Calculated properties

crystal & space group & case & theory & remark & result \\
\hline
TaPtCuZn & F$\bar{4}$3m, No. 216 & Fe$_{Pt}$ defect, on 1 of 8 sublattice sites & BEEF-vdW & - & density of states within about 0.4 eV of the Fermi energy 0.505 states/eV per atom \\
Cr$_5$MnSi$_2$ & P$\bar{4}$m2, No. 115 & neutral Si$_{Cr}$ defect (site 2 of 2), calculated in a cell of 32 atoms & PBEsol & - & density of states within about 0.4 eV of the Fermi energy 0.778 states/eV per atom \\
TiTaW & P3m1 & Mn substituting for Ta, 1 in 9 & r2SCAN+rVV10 & - & density of states within about 0.4 eV of the Fermi energy 1.038 states/eV per atom \\
TaW$_2$MoSe$_8$ & Cm, No. 8 & Te$_{Se}$ defect (site 8 of 8), dopant: Te, 12.5% & HSE06+D3(BJ) & - & density of states within about 0.4 eV of the Fermi energy 0.175 states/eV per atom \\
V$_7$Ru & Im$\bar{3}$m, No. 229 & - & AM05 & - & density of states within about 0.4 eV of the Fermi energy 1.288 states/eV per atom \\
MAX-phase Ti$_2$GaC & - & N$_{C}$ defect, on 1 of 8 sublattice sites & PBEsol & - & density of states within about 0.4 eV of the Fermi energy 0.370 states/eV per atom \\
ZrTiTe$_4$ & P2/m, No. 10 & Ge$_{Te}$ defect (next to 1 Ti and 2 Zr), on 1 of 16 sublattice sites & optPBE-vdW & - & density of states within about 0.4 eV of the Fermi energy 0.464 states/eV per atom \\
Nb2GaC MAX phase & P63/mmc & - & v2-sregTM & - & density of states within about 0.4 eV of the Fermi energy 0.399 states/eV per atom \\
Sr$_2$ScPd$_7$P$_3$ & I$\bar{4}$m2, No. 119 & Y$_{Sr}$ defect, on 1 of 4 sublattice sites & PBEsol & - & density of states within about 0.4 eV of the Fermi energy 0.371 states/eV per atom \\
L12 PtCu$_3$ & - & - & r2SCAN & - & density of states within about 0.4 eV of the Fermi energy 0.436 states/eV per atom \\
SrWF$_5$ & C2/c, No. 15 & - & PBEsol & - & density of states within about 0.4 eV of the Fermi energy 0.783 states/eV per atom \\
Zr3Ag & Pm-3n & Cu substituting for Ag, 1 in 8 & r2SCAN & - & density of states within about 0.4 eV of the Fermi energy 1.077 states/eV per atom \\
ScZr$_2$Fe & P4mm, No. 99 & neutral Zr$_{Sc}$ defect, calculated in a cell of 32 atoms & r2SCAN & - & density of states within about 0.4 eV of the Fermi energy 0.880 states/eV per atom \\
PtCo$_8$ & I4/mmm, No. 139 & - & r2SCAN & - & density of states within about 0.4 eV of the Fermi energy 0.819 states/eV per atom; spin polarisation in the vicinity of the Fermi level -69.79 %; maximum local spin moment 1.900 μ_B \\
Nb$_2$RhAl$_3$ & P6$_3$/mmc, No. 194 & neutral v$_{Al}$ defect, calculated in a cell of 36 atoms & HSE06 & - & density of states within about 0.4 eV of the Fermi energy 0.516 states/eV per atom \\
CeNiAlSi$_3$ & Cmcm, No. 63 & - & OFR2 & doubtful: the average over energy may be far from the value at the Fermi level itself, and can even change the other way & density of states within about 0.4 eV of the Fermi energy 0.808 states/eV per atom \\
HfTaV$_2$Ge$_2$ & P4mm, No. 99 & neutral Va$_{Ta}$ defect, calculated in a cell of 24 atoms & r2SCAN+SOC & - & density of states within about 0.4 eV of the Fermi energy 0.508 states/eV per atom \\
Ba$_2$Pt$_6$SnGe & C2/m, No. 12 & neutral Ge$_{Pt}$ defect (site 2 of 2), calculated in a cell of 30 atoms & PBEsol & - & density of states within about 0.4 eV of the Fermi energy 0.407 states/eV per atom \\
GaAl$_3$N$_2$As$_2$ & Pm, No. 6 & - & HSE06 & - & density of states within about 0.4 eV of the Fermi energy 0.012 states/eV per atom \\
Mg$_2$Rh & I4/mmm, No. 139 & neutral v$_{Mg}$ defect, calculated in a cell of 27 atoms & HSE06 & - & density of states within about 0.4 eV of the Fermi energy 0.273 states/eV per atom \\
Hf$_3$Ta$_2$S$_5$Se$_5$ & P3m1, No. 156 & I$_{S}$ defect (site 1 of 5), on 1 of 15 sublattice sites & r2SCAN & - & density of states within about 0.4 eV of the Fermi energy 0.308 states/eV per atom \\
Ti3B2 & P4/mbm & neutral Ti vacancy (12-fold site), 30-atom cell & HSE06 & - & density of states within about 0.4 eV of the Fermi energy 0.624 states/eV per atom \\
MgAu$_2$Sn & P4/mmm, No. 123 & - & LDA & - & density of states within about 0.4 eV of the Fermi energy 0.319 states/eV per atom \\
Nb$_2$CSSe & - & neutral v$_{S}$ defect in a sheet, calculated in a cell of 35 atoms & PBEsol & - & density of states within about 0.4 eV of the Fermi energy 0.301 states/eV per atom \\